DFT results

Crystal & System & Method & Remark & Adsorption energy (negative if bound) [eV] \\
\hline
NbCl$_5$ on hydroxylated α-cristobalite SiO$_2$(101) with 4.9 Q3 silanols per nm² & not dissociated, surface concentration 0.61E14 cm-2 & HSE06-D3//r²SCAN+rVV10 & the same calculation in r2SCAN+rVV10 missed its lab check & -1.13 \\